Computed values

When In2Mg2O5 (space group P6_3/mmc) is calculated with r²SCAN, the bulk modulus is 144 GPa.